Computed values

CaCu2O3 (calcium copper oxide) in No. 59, strontium-on-calcium substitution, 1 of 8 replaced
functional: DFT (PBEsol)
DOS within ~0.4 eV of E_F: 0.275 states/eV per atom

Ti4PdCo intermetallic in No. 10
functional: DFT (PBEsol)
remark: doubtful: it relaxed to a cell whose proportions differ from the given one's by over 8%
DOS within ~0.4 eV of E_F: 0.832 states/eV per atom

Sc7TaAg4Zn4 in I4/mmm, close pair
functional: HSE06 hybrid DFT
DOS within ~0.4 eV of E_F: 0.557 states/eV per atom

TiCu6GeSe8 in No. 119, neutral copper antisite on the selenium site (next to 3 Cu and 1 Ge), calculated in a cell of 32 atoms
functional: MS1
DOS within ~0.4 eV of E_F: 0.498 states/eV per atom

Co2NiCuAl4 intermetallic in No. 25
functional: SG4
DOS within ~0.4 eV of E_F: 0.426 states/eV per atom

Ti4N2AsSb in P-6m2, Se substituting for N, 1 in 8
functional: mTASK
DOS within ~0.4 eV of E_F: 0.446 states/eV per atom

Mg2Pd5P2 (magnesium palladium phosphide) in No. 123, gold-on-palladium substitution (14-fold site), 1 of 20 replaced
functional: HSE06 hybrid DFT
DOS within ~0.4 eV of E_F: 0.176 states/eV per atom

Si2C in No. 8, nitrogen-on-carbon substitution (site 3 of 4), 12.5% N doping
functional: HISS
DOS within ~0.4 eV of E_F: 0.064 states/eV per atom

WCrCo2 intermetallic in No. 123
functional: HISS
DOS within ~0.4 eV of E_F: 0.395 states/eV per atom

Ga2Al4N3As3 in No. 156, tellurium-on-arsenic substitution (next to 1 Al and 3 Ga), 1 of 9 replaced
functional: r2SCAN meta-GGA
DOS within ~0.4 eV of E_F: 0.101 states/eV per atom

Ca2YCu9 in C2/m
functional: rev-vdW-DF2
DOS within ~0.4 eV of E_F: 0.509 states/eV per atom

Pt3TeS3Se2 in No. 156, neutral vacant tellurium site, calculated in a cell of 36 atoms
functional: r²SCAN+rVV10
DOS within ~0.4 eV of E_F: 0.207 states/eV per atom

Ag3CuIn intermetallic in No. 62
functional: HSE06 hybrid DFT
DOS within ~0.4 eV of E_F: 0.230 states/eV per atom

B2 VRu in Pm-3m, Mo substituting for Ru, 1 in 16
functional: optB88-vdW
DOS within ~0.4 eV of E_F: 1.436 states/eV per atom

Ca3Ru4Ge4 (calcium ruthenium germanide) in No. 217
functional: r2SCAN meta-GGA
DOS within ~0.4 eV of E_F: 0.493 states/eV per atom

Nb2MoWSe8 (niobium molybdenum tungsten selenide) in No. 25
functional: GFN1-xTB (tight binding)
DOS within ~0.4 eV of E_F: 0.600 states/eV per atom
frequency of the highest optical mode at Γ in the computed cell: 279.3 cm⁻¹
ΔH_mix relative to NbMoSe4 (Pmma) and NbWSe4 (Pmma): -1.091 meV/atom

Sr2RuCoSi2 (strontium ruthenium cobalt silicide) in No. 115, neutral vacant silicon site, calculated in a cell of 24 atoms
functional: OFR2
DOS within ~0.4 eV of E_F: 0.698 states/eV per atom

Zr6CN2 in No. 162, neutral vacant zirconium site, calculated in a cell of 27 atoms
functional: DFT (PBEsol)
DOS within ~0.4 eV of E_F: 0.825 states/eV per atom

TaNb2Rh3 in P4/mmm
functional: DFT (PBEsol)
DOS within ~0.4 eV of E_F: 0.793 states/eV per atom

Ta2W3TiC6 (tantalum tungsten titanium carbide) in No. 99, nitrogen-on-carbon substitution (next to 4 Ta and 2 W), 1 of 24 replaced
functional: r²SCAN+SOC
DOS within ~0.4 eV of E_F: 0.374 states/eV per atom

GaB2As2Sb in No. 8
functional: r²SCAN+SOC
remark: doubtful: the average over energy may be far from the value at the Fermi level itself, and can even change the other way
DOS within ~0.4 eV of E_F: 0.083 states/eV per atom

PtTe2 in P-3m1
functional: HSE06 hybrid DFT
DOS within ~0.4 eV of E_F: 0.303 states/eV per atom

LuPtAs (lutetium platinum arsenide) in No. 194, silicon-on-arsenic substitution, 25% Si doping
functional: LAK
DOS within ~0.4 eV of E_F: 0.330 states/eV per atom

Zr5NbC5 in C2/m
functional: r2SCAN meta-GGA
DOS within ~0.4 eV of E_F: 0.314 states/eV per atom